With PBEsol, we obtain for MnRu2Co3 in C2/m (remark: doubtful) an average distance from the Ru site to its 8 nearest neighbors of 2.508 Å.